Calculated properties

[r2SCAN meta-GGA] InGaZnO4 in the amorphous state, O atom (bonded to 1 In, 1 Ga and 1 Zn; 2.72 Å from the defect) at an O vacancy holding one H (charge +1; as H on metal; the missing O was bonded to 1 In, 1 Ga and 1 Zn; nearest metals Ga at 2.0 Å, In at 2.3 Å, Zn at 2.5 Å, Ga at 2.8 Å and Ga at 3.2 Å) (remark: such values missed their lab check; a learned potential made the glass): ¹⁷O NMR quadrupolar coupling parameter C_Q = 6.21 MHz, asymmetry parameter of the nuclear quadrupole interaction = 0.35